Calculated properties

formula & system & theory & remark & isotropic hyperfine interaction parameter for tantalum-181 [MHz] \\
\hline
monoclinic hafnium oxide & carbon substituting for oxygen next to tantalum substituting for hafnium, charge +2, spin 1/2, on the O site with 3 Hf at a mean 2.08 Å, about C1 symmetry, nucleus: Ta with 6 O at 1.98 to 2.19 Å and 1 C at 2.05 Å, part of the defect, 2.05 Å from the atom with the most spin & DFT-HSE06 & transition-metal guests' couplings missed their lab check; much of the isotropic part may be the PAW potential's error; the PAW potential made test molecules' isotropic parts too large; the orbital term is left out, and may be large; the isotropic part lacks core polarization; in a test radical the isotropic part was over 25% off the all-electron value & -4.58 \\